Mn3Ni3Sn2 (Amm2, #38), -1.2% biaxial strain parallel to (001) by PBEsol -> cell parameter a 4.151 angstrom, b 5.273 angstrom, c lattice constant 9.450 angstrom, D_calc 9.287 g cm⁻³, average nearest-neighbor distance 2.501 angstrom, min. Ni–1NN distance 2.481 angstrom
Hf8C3N3 (C2/m), -1% biaxial strain in the (001) plane by PET-OMAD-S (machine-learned potential) -> mean atomic volume 13.3 Å³/atom
WC-type TaN by PBE -> D(EF) 0.034 states/eV per atom
TlBPAs (R3m) by r2SCAN -> mean atomic volume 20.1 Å³/atom
In2GaAl3N6 (P31m, #157), uniaxial strain ε = -1.2% along [0001] by PBE -> orientationally averaged effective hole mass (harmonic average) 0.497 m₀, ΔE vs. the undeformed cell 1.645 meV/atom, uniaxial stress (tension positive) -3.379 GPa
Co3O4 (Fd-3m) by HSE06 (remark: doubtful: the step to a band edge, which was taken from another method's bands, may not hold here) -> computed minimum direct band gap 3.051 eV
Pb2CdSeTe2 (P-3m1, #164) by PBE (remark: doubtful: the gap is so narrow that the bands may be inverted) -> orientationally averaged effective hole mass (harmonic average) 0.464 m₀
CdCl2-type NiCl2 (R-3m), -3% biaxial strain in the (0001) plane by PET-OMat-S+D3(BJ) (machine-learned potential) (remark: without LO-TO splitting) -> highest phonon wavenumber at q = 0 (without LO–TO splitting) 280 cm⁻¹
SrGa2In2 (Imm2, #44) by PET-MAD-S 1.6 (machine-learned potential) -> lowest zone-centre optic mode frequency (negative when imaginary) 22.43 cm⁻¹
cinnabar HgTe, +1.5% biaxial strain parallel to (0001) by r2SCAN -> ΔE vs. the undeformed cell 0.961 meV/atom, mean biaxial stress (tension positive) 0.294 GPa
Cu2AlGaS4 (I-4), -3% biaxial strain in the (001) plane by PBE -> me* 0.18 m₀
zinc-blende ZnS (F-43m), at 6 GPa by PBEsol -> average ε∞ 6.085 [measured: ZnS (zincblende, F-43m) at ambient pressure: electronic permittivity 5]
In3PAsSb (P3m1, #156) by PBEsol (remark: without LO-TO splitting) -> highest phonon wavenumber at q = 0 (without LO–TO splitting) 300 cm⁻¹
CaSnO2 (R3m, #160) by PBE -> D_calc 4.516 g cm⁻³, average nearest-neighbor distance 2.205 angstrom, cell parameter a 3.956 angstrom, c lattice constant 15.53 angstrom, average Ca-site bond length (3 nearest neighbors) 2.374 angstrom
SiZrO4 (Cmmm, #65) by SevenNet-0 (machine-learned potential) -> lowest zone-centre optic mode frequency (negative when imaginary) 129.4 cm⁻¹
SiGe7 (P-43m), -0.8% biaxial strain in the (111) plane by PET-OMAD-S (machine-learned potential) (remark: without LO-TO splitting) -> highest phonon wavenumber at q = 0 (without LO–TO splitting) 377 cm⁻¹
CrMnB8 (C2/m, #12), +1% biaxial strain parallel to (001) by PBEsol -> longest center-to-vertex distance in the B coordination polyhedron 2.211 angstrom, out-of-plane strain ε⊥ for the (001) orientation -0.516 %
gamma-Ge3N4 (Fd-3m) by PBE -> cell parameter a 8.312 angstrom, D_calc 6.337 g cm⁻³, average nearest-neighbor distance 1.945 angstrom [measured: a = 8.213 Å (γ, spinel), density 6.57 g/cm³ (γ, spinel)]
MoSi2-type Au2Al, uniaxial strain ε = -2% along [001] by PBEsol -> lowest zone-centre optic mode frequency (negative when imaginary) 97.06 cm⁻¹
ordered Zr0.5Ti0.5N (P-6m2, #187) by LDA (VWN) -> electronic density of states near the Fermi level (within about 0.2 eV) 0.275 states/eV per atom
CdCl2 (R-3m, #166), sheared by +3% between the [0001] and [1-100] axes by PBE+D3(BJ) -> ΔE vs. the undeformed cell 0.373 meV/atom, shear component of the stress tensor 0.161 GPa
TiNbN2 (P-6m2, #187), P = 4 GPa by PBEsol -> lowest zone-centre optic mode frequency (negative when imaginary) 210.0 cm⁻¹
KFeF3 (P4/mmm, #123) by LDA (VWN) -> electronic density of states near the Fermi level (within about 0.4 eV) 0.661 states/eV per atom, largest local spin magnetic moment μ_spin 3.493 μ_B [measured: KFeF3 (perovskite, Pm-3m): ordered moment 4.4 μB (for Fe, neutron diffraction)]
ordered Sn0.5Si0.5O2 (Cc, #9), uniaxial strain ε = -0.5% along [100] by r2SCAN (remark: doubtful) -> orientationally averaged effective hole mass (harmonic average) 5.284 m₀
Sr2AlBiO6 (P4/mmm, #123) by MACE-MPA-0 (machine-learned potential) -> mean atomic volume 13.5 Å³/atom
B27 FeB, -1.5% biaxial strain parallel to (001) by PBE (remark: doubtful) -> ΔE vs. the undeformed cell 6.134 meV/atom
NaLaTa2O6 (P4/mmm), +1% biaxial strain in the (110) plane by PBEsol -> cell parameter a 4.004 angstrom, c lattice constant 8.049 angstrom, D_calc 7.975 g cm⁻³, average nearest-neighbor distance 2.159 angstrom, min. Na–1NN distance 2.803 angstrom, longest center-to-vertex distance in the Na coordination polyhedron 2.921 angstrom
CaMgF4 (Cmmm), +2.4% uniaxial strain along [100] by LDA -> ΔE vs. the undeformed cell 3.076 meV/atom, uniaxial stress (tension positive) 3.383 GPa
ordered Zn0.5Hg0.5Te (P-4m2, #115) by PBEsol -> D_calc 6.940 g cm⁻³, average nearest-neighbor distance 2.688 angstrom, cell parameter a 4.439 angstrom, c lattice constant 6.330 angstrom, average Zn-site bond length (4 nearest neighbors) 2.648 angstrom
Ca3ZnF8 (Cmmm, #65) by PBE -> mean atomic volume 13.2 Å³/atom
In10GaPb (C2, #5) by AM05 -> electronic density of states near the Fermi level (within about 0.4 eV) 0.442 states/eV per atom
Eu2CoAg (P4/mmm, #123) by PBEsol (remark: doubtful) -> magnetic moment 3.30 Bohr magnetons per atom